Computed values

Crystal & Space group & Case & Functional & Remark & Result \\
\hline
monoclinic (P21/c) Hf0.5Zr0.5O2 with Gd on 12.5% of the cation sites and compensating vacancies on 3.12% of the O sites & - & clamped to the polar phase's (001) plane at 0% biaxial strain, in its own lowest orientation, one quasi-random Hf14Zr14Gd4O62 cell & r2SCAN & not checked against measurements & shortest axis of the pseudocubic unit cell 5.098 angstrom; intermediate-length cell edge in the pseudocubic setting 5.285 angstrom; length of the longest pseudocubic cell edge 5.339 angstrom \\
amorphous TiO$_2$ film surface with an areal OH density of 4.1/nm² & - & inhibitor layer of acetylacetone (enol) (bound by Hacac + OH* → C5H7O2* + H2O), 1.46 nm² of surface per supercell & optB88-vdW//r2SCAN+rVV10 & r2SCAN+rVV10 missed its lab check on layers' densities and losses; one patch of a glass that a learned potential made; sensitive to the site & differential adsorption reaction energy per molecule, 0 → 0.7 molecules/nm² (negative = exothermic) -1.04 eV; differential adsorption reaction energy per molecule, 0.7 → 1.4 molecules/nm² (negative = exothermic) -0.74 eV; differential adsorption reaction energy per molecule, 1.4 → 2 molecules/nm² (negative = exothermic) -0.17 eV; differential adsorption reaction energy per molecule, 2 → 2.7 molecules/nm² (negative = exothermic) -0.14 eV \\
a free-standing (110) film of 8 cation layers cut from polar orthorhombic (Pca21) Hf0.5Zr0.5O2 & - & polar axis c, Hf and Zr in alternate planes, with 3 × (O added as a peroxide) on each face per 37 Å² cell & one-shot HSE06 on r2SCAN+rVV10 orbitals and geometries & not checked against measurements & surface energy γ (mean of both faces, relative to the crystal and free O2 at 0 K) 2.40 J/m²; formation energy relative to monoclinic P21/c bulk and gas-phase O$_2$ at 0 K 757.3 meV per cation; ΔE$_{bulk}$ of the parent phase relative to the m-phase (P21/c) 66.7 meV per cation; oxygen adsorption energy E$_{ads}$ per adatom in the peroxo configuration, with respect to the clean film and O$_2$ (exothermic if negative) 0.622 eV; shift in bulk-based ionization potential from the bare-slab value (averaged over both surfaces) 2.79 eV \\
H$_3$PO$_4$ attack on a Si(OSiH$_3$)F$_2$-OSiH$_3$ cluster representing SiO$_2$ with Si–O bond rupture in aqueous medium & - & associative pathway, 3 additional explicit waters, etchant concentration 1 mol/L & PBE0-D3(BJ)/SMD//B3LYP-D4 & this method missed its lab check & ΔG(separated reactants → reactant complex) at 25 °C 26.0 kJ mol⁻¹; free-energy difference at 25 °C (first intermediate, an adduct, minus separated reactants) 39.6 kJ mol⁻¹; Gibbs energy ΔG of the 2nd intermediate (addition complex) relative to the infinitely separated reactants at 25 °C 54.8 kJ mol⁻¹; ΔG(TS3, Si–O cleavage) vs. separated reactants at 25 °C 60.1 kJ mol⁻¹; G(product complex) − G(separated reactants) at 25 °C 36.5 kJ mol⁻¹ \\
tetragonal PbTiO$_3$(001) film (space group P4mm) between two short-circuited SrO-terminated SrRuO$_3$(001) electrodes & - & 25-cation-layer film, TiO$_2$ termination, SrRuO$_3$ (cubic perovskite) strained to the film lattice, abrupt monodomain model & TASK on r2SCAN+rVV10 geometries & the same calculation in HSE06 missed its lab check; sensitive to spin; carriers spilled into the film in r2SCAN+rVV10, so barriers and fields reflect a pinned band edge, not the interface & Φ$_n$ (P pointing away from the interface) 2.02 eV; φ$_{Bn}$ at the interface where P points from the film into the electrode -0.31 eV; E$_F$ − E$_V$ at the interface that the polarisation points away from 0.45 eV; hole injection barrier at the electrode to which the polarization points 2.78 eV \\
interstitial-type O defect near the boundary of non-crystalline Al$_2$O$_3$ on non-crystalline InGa$_3$Zn$_2$O$_8$ & - & 6.4 Å into the amorphous InGa3Zn2O8 from interface 2, bonded to 1 O at charge +2, bonded to 1 Ga + 2 In + 1 Zn at charge -2 & r2SCAN & one site in one model; the glass itself may hold the carrier; the same calculation in HSE06 missed its lab check & ε(+2/+1) − E$_{VBM}$, a-InGa$_3$Zn$_2$O$_8$ 0.18 eV \\
a-InGaZnO (In:Ga:Zn = 5:1:3) & - & O atom (bonded to 4 In at 2.15 to 2.28 Å), quenched, defect-free, sample ID 3 & LAK on r2SCAN geometries & such values missed their lab check; a learned potential made the glass & ¹⁷O NMR quadrupolar coupling parameter C_Q 0.86 MHz \\
Ti$_2$CN & I4$_1$/amd, #141 & aluminum substitutional on titanium (Al$_{\mathrm{Ti}}$), ordered alloy & r2SCAN & not checked against measurements & dissolution energy of Al with elemental bulk Al and Ti as reference states 2.25 eV \\
hydroxylated α-cristobalite SiO$_2$(101) with 4.9 single silanols per nm² & - & reaction O-Mo(NMe2)3* + H2O → O-Mo(NMe2)2(OH)* + HNMe2 (co-reactant's ligand exchange; following O-H* + Mo(NMe2)4 → O-Mo(NMe2)3* + HNMe2; the grafted Mo is bonded to one O of the surface), slab model with a 1.63 nm² lateral cell & r2SCAN+rVV10 & - & lower bound on the TS imaginary frequency 300 cm⁻¹ \\
amorphous Al$_2$O$_3$ film surface with an areal OH density of 7.2/nm² & - & reaction O-H* + PH3 → O-PH2* + H2, 1.11 nm² of surface per supercell & r2SCAN+rVV10 & one patch of a glass that a learned potential made; other bonds change too; the slab has a lower form & H-H separation at the saddle point (bond formed in the reaction) 1.23 angstrom; d$_{TS}$(P–O) of the bond formed in the reaction 1.78 angstrom; d$_{TS}$(O–H) of the bond cleaved in the reaction 1.09 angstrom; d$_{TS}$(P–H) of the bond cleaved in the reaction 1.83 angstrom; lower limit of the transition-state imaginary frequency 1037 cm⁻¹ \\
isolated system of one neutral rhodium atom and one neutral lead atom & - & lowest state found, impact parameter b = 0, vs. E$_{cm}$ & scalar-relativistic r2SCAN & not checked against measurements & r$_{min}$(E = 1000 eV) 0.754 angstrom; r$_{min}$(E = 3000 eV) 0.554 angstrom \\
[Ru(NO$_3$)$_2$(H$_2$O)$_4$]+ (solvent: water) & - & octahedral, doublet, ligand bound by 2 O; ligand, in any protonation state: nitrate & B3LYP-D4/C-PCM with no outer waters & - & maximum harmonic frequency ω$_{max}$ 3779 cm⁻¹ \\
one O-for-Si substitution 3.0 Å deep in NiSi$_2$(111) with Si termination & - & relaxed O position: off-site & rev-vdW-DF2 & this method missed its lab check on pure metals & formation energy of substitutional O on the Si site relative to H$_2$O(g) − H$_2$(g) and Si(s) 1.56 eV; E$_{seg}$ (vs. equivalent site 4.6 Å deep, negative when this site is preferred) 0.02 eV \\
amorphous In2O3 & - & In atom (bonded to 6 O; to 5 O without the defect; 3.78 Å from the defect) at interstitial H (charge +1; as a hydroxyl; nearest metals In at 2.6 Å, In at 2.6 Å, In at 2.8 Å, In at 2.8 Å and In at 3.5 Å) & r2SCAN & not checked against measurements; a learned potential made the glass; without the cell's charged background, about 0.2 eV higher per unit of positive charge; with the core hole its sign may differ & initial-state In 1s binding energy relative to the average for indium in the defect-free film -0.33 eV; change in the atom's initial-state In 1s binding energy on introducing the defect 0.09 eV \\
beta-silicon nitride & - & silver substitutional on silicon (Ag$_{\mathrm{Si}}$), lowest formation energy configuration for each q & HSE06 & the supercell may bias an open shell's anisotropy; it may have changed its form; not checked against measurements & (-2/-3) charge transition level above the VBM at -2% biaxial strain in the (001) plane 3.235 eV \\
perovskite-phase BaTiO$_3$ with 1 barium substituted for titanium and 1 oxygen vacancy for every 8 formula units & - & most stable configuration found, fully relaxed cell, monoclinic Cm, pseudocubic a ≤ b ≤ c, monodomain, constant strain, T = 0 K & LDA & the same calculation in r2SCAN+rVV10 missed its lab check; the field probably drives it into or near another form; the cell is polar, so this may be a frozen ferroelectric's response; its symmetry isn't settled & effective k value along b over ±1 MV/cm 108; ΔP$_b$ at 1 MV/cm (stiffer polarity) 6.04 μC/cm²; volumetric capacitive energy density at 1 MV cm⁻¹ along b, for the field sign giving the smaller induced polarization 2.69 J/cm³; electric-field-induced polarisation under 1 MV/cm in the more polarisable sense of the b axis 12.85 μC/cm²; volumetric capacitive energy density at 1 MV cm⁻¹ along b, for the field sign giving the larger induced polarization 7.97 J/cm³ \\